First-principles data

## C vacancy near the interface of SiO2 on 4H-SiC(11-20), 4H-SiC side of interface 1, depth 3.8 Å, site with 4 Si neighbors
HSE06 results
remark: one site in one model; a metastable level; this method missed its lab check; includes rebonding
vertical level above valence band of 4H-SiC (charge -1 to -2): 3.58 eV
relaxation energy after the vertical transition (charge -1 to -2): 0.75 eV
vertical level above valence band of 4H-SiC (charge -2 to -1): 2.22 eV
relaxation energy after the vertical transition (charge -2 to -1): 0.61 eV
mass-weighted displacement ΔQ between the charge states (-1/-2): 3.4 amu^½ Å